We ran DD-PBE0 on substitutional N at the O site in low-density amorphous InGaZnO₄ (ρ = 4.75 g/cm³) (where the host O had bonds of 1.83 Å to Ga, 2.00 Å to Zn and 2.06 Å to In) (remark: a learned potential made the glass; not checked against measurements, and a related check on crystals missed; a single hole may be bound too weakly; one site in one model) and found that its (0/+1) CTL below the CBM is 2.10 eV, its (-1/0) CTL below the CBM is 1.05 eV, its (0/+1) CTL above the VBM is 2.13 eV and its (-1/0) CTL above the VBM is 3.18 eV.